compound; symmetry; observed; method; result
Ba2CuHg; Fm-3m, #225; -; r2SCAN, for the best-conducting or the mean polarisation; first plasmon energy E_p (best-conducting or mean polarisation) 3.76 eV
ZrNiP; Pnma, #62; -; r2SCAN; "width of the hyperbolic energy window 0.00 eV; chroma 3; CIELAB lightness 75; a* 1; b* 3; plasma energy (minimum over polarisation directions) 2.30 eV"
Ba3Ir4Ge4; I-43m, #217; -; r2SCAN; "ρ_calc 10.04 g cm⁻³; ΔE vs. competing phases 80 meV per atom; cohesive energy 5.16 eV atom⁻¹; density of states at the Fermi energy 0.57 per eV per atom"
YHgTlPb; Pmmm, #47; -; r2SCAN; average volume per atom 26.1 Å3/atom
BaIn4; I4/mmm, #139; -; r2SCAN; formation energy -0.51 eV atom⁻¹
KInS2; R-3m, #166; -; r2SCAN; "high-frequency dielectric constant ε_∞ 5.02; lowest zone-center optical phonon frequency 98 1/cm; highest zone-centre vibrational frequency including the LO shift 307 1/cm; lowest IR-active phonon frequency 98 1/cm; birefringence Δn at zero frequency 1.03"
BaHBr; P4/nmm; density 4.69 g/cm³ (PbFCl type); r2SCAN; "ρ_calc 4.73 g cm⁻³; ΔE vs. competing phases -47 meV per atom; cohesive energy 3.57 eV atom⁻¹"
lithium orthomolybdate; I-42m, #121; -; r2SCAN, of the electrons alone, at long wavelengths; "refractive index (RI) 1.678; birefringence 0.074"
Cu2IBr; I-42d; -; HSE06; calculated smallest direct band-gap energy E_g,dir 2.46 eV
RbBrF; I4/mmm; -; r2SCAN; average volume per atom 26.7 Å3/atom
zinc(II) iodide; I-42d, #122; "ZnI2 (I41/acd): cohesive energy 132 kcal/mol; ZnI2 (hexagonal): density 4.7364 g/cm³ (298 K)"; r2SCAN+rVV10; "ρ_calc 4.89 g cm⁻³; ΔE vs. competing phases -167 meV per atom; cohesive energy 2.20 eV atom⁻¹"
Tl4Ta2Se11; P-1, #2; -; r2SCAN; high-frequency dielectric constant ε_∞ 8.83
TlFeS2; I-4m2; -; r2SCAN+rVV10; calculated smallest direct band-gap energy E_g,dir 1.12 eV
K2Na4S3; I4/mmm; -; r2SCAN; "ρ_calc 1.98 g cm⁻³; ΔE vs. competing phases 6 meV per atom; cohesive energy 2.93 eV atom⁻¹"
ABW-type RbAlSiO4; -; -; r2SCAN, for one domain at 0 K; magnitude of the longitudinal piezoelectric coefficient d_33 along c 4.0 pC/N
ScCuZn2; Fm-3m, #225; -; r2SCAN; formation energy -0.28 eV atom⁻¹